Calculated properties

- h-BN, H-B pair (H_i–B_N), at the measured lattice, charge 0, spin 1/2, about Cs symmetry, nucleus: B with 1 H at 1.24 Å and 3 B at 1.59 to 1.69 Å, part of the defect and with the most spin: PBEsol on HSE06 geometries ¹¹B Fermi contact term A_iso 40.2 MHz, axial part b of the boron-11 hyperfine tensor (where A∥ = a + 2b) 29.6 MHz, nuclear quadrupole coupling constant of ¹¹B -3.47 MHz, net unpaired spin inside the atomic Voronoi polyhedron 0.382 electrons